Calculated properties

gamma2-Mn5Al8 in R3m, (10-11) surface
functional: r2SCAN meta-GGA
surface energy σ: 1.35 J/m2